According to r2SCAN, Ba₂Ag₂ZnO₂Se₂ [Cmce] has an electric field gradient Vzz at Zn of -17.7 ×10²¹ V/m², a Zn-site field-gradient asymmetry parameter of 0.39, a magnitude of CQ(Zn) of 52.3 MHz, a maximum zinc nuclear quadrupole resonance (NQR) frequency of 15.3 MHz, an electric field gradient Vzz at O of 7.26 ×10²¹ V/m² and an O-site field-gradient asymmetry parameter of 0.30. At the r2SCAN level, Mg6PtGa2 [P-62m] shows an electric field gradient Vzz at Ga of 8.19 ×10²¹ V/m², a Ga-site field-gradient asymmetry parameter of 0.00, a magnitude of CQ(Ga) of 33.9 MHz and a maximum gallium nuclear quadrupole resonance (NQR) frequency of 16.9 MHz. According to r2SCAN, Bi₂ZnRhO₆ (bismuth zinc rhodium oxide) [R3] has an electric field gradient Vzz at Zn of 2.80 ×10²¹ V/m², a Zn-site field-gradient asymmetry parameter of 0.00, a magnitude of CQ(Zn) of 8.26 MHz, a maximum zinc nuclear quadrupole resonance (NQR) frequency of 2.48 MHz, an electric field gradient Vzz at Rh of -1.34 ×10²¹ V/m² and a Rh-site field-gradient asymmetry parameter of 0.00. At the r2SCAN level, Rh₃Zn₄ intermetallic [R3̄] shows an electric field gradient Vzz at Rh of 2.58 ×10²¹ V/m² and a Rh-site field-gradient asymmetry parameter of 1. At the r2SCAN level, SrPtZn₂ intermetallic [R3m] shows an electric field gradient Vzz at Sr of -7.56 ×10²¹ V/m², a Sr-site field-gradient asymmetry parameter of 0.00, a magnitude of CQ(Sr) of 55.8 MHz and a maximum strontium nuclear quadrupole resonance (NQR) frequency of 9.30 MHz. At the r2SCAN level, Na₃NpO₄(OH)₂ [Fdd2] shows an electric field gradient Vzz at Np of -65.1 ×10²¹ V/m², a Np-site field-gradient asymmetry parameter of 0.29, an electric field gradient Vzz at H of 3.97 ×10²¹ V/m², a H-site field-gradient asymmetry parameter of 0.03, a magnitude of CQ(H) of 0.274 MHz and a maximum hydrogen nuclear quadrupole resonance (NQR) frequency of 0.208 MHz. According to r2SCAN, Y₃PdAl₂ intermetallic [P4/mmm] has an electric field gradient Vzz at Pd of -3.06 ×10²¹ V/m², a Pd-site field-gradient asymmetry parameter of 0.00, a magnitude of CQ(Pd) of 48.9 MHz, a maximum palladium nuclear quadrupole resonance (NQR) frequency of 14.7 MHz, an electric field gradient Vzz at Al of -0.27 ×10²¹ V/m² and an Al-site field-gradient asymmetry parameter of 0.00. According to r2SCAN, Sc₄CuC₂Sb [P6̄m2] has an electric field gradient Vzz at Sb of -36.0 ×10²¹ V/m², a Sb-site field-gradient asymmetry parameter of 0.00, a magnitude of CQ(Sb) of 473 MHz and a maximum antimony nuclear quadrupole resonance (NQR) frequency of 142 MHz. At the r2SCAN level, PdIn4Ga [I41/amd] shows an electric field gradient Vzz at In of -6.00 ×10²¹ V/m², an In-site field-gradient asymmetry parameter of 0.80, a magnitude of CQ(In) of 112 MHz, a maximum indium nuclear quadrupole resonance (NQR) frequency of 17.7 MHz, an electric field gradient Vzz at Ga of 0.47 ×10²¹ V/m² and a Ga-site field-gradient asymmetry parameter of 0.00. At the r2SCAN level, LaIrGaN (lanthanum iridium gallium nitride) [P4/nmm] shows an electric field gradient Vzz at La of -13.4 ×10²¹ V/m², a La-site field-gradient asymmetry parameter of 0.00, a magnitude of CQ(La) of 66.6 MHz, a maximum lanthanum nuclear quadrupole resonance (NQR) frequency of 14.3 MHz, an electric field gradient Vzz at Ga of -4.59 ×10²¹ V/m² and a Ga-site field-gradient asymmetry parameter of 0.00. At the r2SCAN level, Y3Ir3Zn [Cmcm] shows an electric field gradient Vzz at Zn of 10.5 ×10²¹ V/m², a Zn-site field-gradient asymmetry parameter of 0.43, a magnitude of CQ(Zn) of 30.9 MHz and a maximum zinc nuclear quadrupole resonance (NQR) frequency of 8.95 MHz. According to r2SCAN, ZrNbRh₆ intermetallic [P6₃/mmc] has an electric field gradient Vzz at Zr of -0.71 ×10²¹ V/m², a Zr-site field-gradient asymmetry parameter of 0.00, a magnitude of CQ(Zr) of 3.02 MHz, a maximum zirconium nuclear quadrupole resonance (NQR) frequency of 0.905 MHz, an electric field gradient Vzz at Nb of -2.79 ×10²¹ V/m² and a Nb-site field-gradient asymmetry parameter of 0.00. According to r2SCAN, Zr3NiRhAuAl3 [P-6] has an electric field gradient Vzz at Zr of 3.78 ×10²¹ V/m², a Zr-site field-gradient asymmetry parameter of 0.04, a magnitude of CQ(Zr) of 16.1 MHz, a maximum zirconium nuclear quadrupole resonance (NQR) frequency of 4.83 MHz, an electric field gradient Vzz at Ni of 2.39 ×10²¹ V/m² and a Ni-site field-gradient asymmetry parameter of 0.00. At the r2SCAN level, Ce2NpZrN6 [P21/c] shows an electric field gradient Vzz at Zr of 4.84 ×10²¹ V/m², a Zr-site field-gradient asymmetry parameter of 0.88, a magnitude of CQ(Zr) of 20.6 MHz and a maximum zirconium nuclear quadrupole resonance (NQR) frequency of 5.55 MHz. At the r2SCAN level, Sc₃BS₆ [Cmc2₁] shows an electric field gradient Vzz at B of 0.141 ×10²¹ V/m², a B-site field-gradient asymmetry parameter of 0.16, a magnitude of CQ(B) of 0.138 MHz and a maximum boron nuclear quadrupole resonance (NQR) frequency of 0.069 MHz. According to r2SCAN, ScAg₆Si₂ (scandium silver silicide) [P4/mmm] has an electric field gradient Vzz at Sc of 0.79 ×10²¹ V/m², a Sc-site field-gradient asymmetry parameter of 0.00, a magnitude of CQ(Sc) of 4.21 MHz, a maximum scandium nuclear quadrupole resonance (NQR) frequency of 0.902 MHz, an electric field gradient Vzz at Si of -0.20 ×10²¹ V/m² and a Si-site field-gradient asymmetry parameter of 0.00.